Calculated properties

We ran r2SCAN ΔSCF on r2SCAN+rVV10 geometries on a Cl atom (bonded to Sn, and to Ir of the surface; one of 2 alike) of intact adsorbed SnCl4 on Ir(111) with a quarter monolayer of O adsorbed at fcc hollows in a (2×2) pattern (0.98 nm⁻² coverage) (remark: not checked against measurements; at best metastable, as a reacted form is lower) and found that its ΔBE(Cl 2p3/2) vs. Cl bonded to Sn in SnCl4(g) (adsorbate-free surface work function Φ added) is -2.92 eV, its Cl 2p3/2 BE shift, initial-state part (adsorbate-free surface WF added, reference: Cl bonded to Sn in gas-phase SnCl4) is -0.11 eV and its electronic relaxation part of the work-function-corrected chlorine 2p3/2 XPS shift vs. Cl attached to Sn in SnCl4 vapour (Φ of the adsorbate-free surface added) is -2.81 eV.
We ran PBEsol ΔSCF on r2SCAN+rVV10 geometries on a Cl atom (bonded to Si; accepting 2 H bonds from O; Cl-Si 2.25 Å) of intact adsorbed SiH2Cl2 on hydroxylated MgO(111) (13.1 bridging OH/nm²) (1.09 nm⁻² coverage) (remark: not checked against measurements; at best metastable, as a reacted form is lower; a bond of the surface opens) and found that its Cl 2p3/2 core-level shift (CLS) from the line of Cl bound to Si in gas-phase SiH2Cl2 is -4.81 eV.
When a Cl atom (bonded to Al) of intact adsorbed AlMe2Cl on amorphous SiO2 with 4.1 F per nm² (coverage 0.69 per nm²) is calculated with HSE06 ΔSCF on r2SCAN+rVV10 geometries (remark: not checked against measurements; one small patch, and a learned potential made the glass; the surface is metastable, as it has a lower form; at best metastable, as a reacted form is lower), the EB(Cl 2p3/2) minus EB of Cl bonded to Al in gaseous AlMe2Cl is -0.92 eV.
When a Cl atom (bonded to Nb; Cl-Nb 2.33 Å; one of 4 alike) of intact adsorbed NbCl5 on Si(100)(2×1) with 0.5 ML OH and 0.5 ML H paired on each dimer, with OH confined to one side of the row (0.85 nm⁻² coverage) is calculated with PBEsol ΔSCF on r2SCAN+rVV10 geometries (remark: not checked against measurements; the surface is metastable, as it has a lower form; less sure, as electrons probably drifted into a level that the hole pulls down), the Cl 2p3/2 core-electron binding-energy shift relative to molecular NbCl5 in the gas phase, Cl bound to Nb, mean over 5 atoms is -2.57 eV.
When a Cl atom (bonded to Cl, and to O of the surface) of intact adsorbed Cl2 on hydroxyl-terminated wurtzite ZnO(0001) with bridging OH at a surface density of 5.6 nm⁻² (0.92 nm⁻² coverage) is calculated with PBEsol ΔSCF on r2SCAN+rVV10 geometries (remark: not checked against measurements; the slab has an unscreened polarization field; partly dissociated, with a bond stretched by over 18%; at best metastable, as a reacted form is lower; a bond of the surface opens; less sure, as electrons probably drifted into a level that the hole pulls down), the ΔBE(Cl 2p3/2) vs. Cl bonded to Cl in Cl2(g) is -4.41 eV.
We ran r2SCAN ΔSCF on r2SCAN+rVV10 geometries on a Cl atom (bonded to La of the surface; accepting 3 H bonds from O) of reacted Cl2 (split into 2 × Cl (on La)) on hydroxylated (0001) slab of hexagonal La2O3 (OH coverage: 10.0 nm⁻²) (0.83 nm⁻² coverage) (remark: not checked against measurements; one of several forms of this termination; the surface is metastable, as it has a lower form; other products may be lower; a little less sure, as it converged slowly) and found that its ΔBE(Cl 2p3/2) vs. Cl bonded to Cl in Cl2(g) is -6.87 eV and its final-state effect on the chlorine 2p3/2 core-level shift from chlorine bonded to another Cl atom in an isolated Cl2 molecule is -1.86 eV.
When a Cl atom (bonded to 3 Pt of the surface) of the adsorbed product of the step BCl3 → BCl2* + Cl* on bare Pt(111) (coverage 0.94 per nm²) is calculated with RPBE ΔSCF on r2SCAN+rVV10 geometries (remark: not checked against measurements; the program warned about the relaxation's electronic state; the product may have lower forms), the ΔBE(Cl 2p3/2) vs. Cl bonded to B in BCl3(g) (adsorbate-free surface work function Φ added) is -2.71 eV.
When a Cl atom (bonded to 3 W of the surface) of the adsorbed product of the step MoO2Cl2 → MoO2Cl* + Cl* on W(110) with one threefold-site O atom per two top-layer W atoms (2×1 periodicity) (0.88 nm⁻² coverage) is calculated with RPBE ΔSCF on r2SCAN+rVV10 geometries (remark: not checked against measurements; the product may have lower forms), the ΔBE(Cl 2p3/2) vs. Cl bonded to Mo in MoO2Cl2(g) (adsorbate-free surface work function Φ added) is -2.31 eV.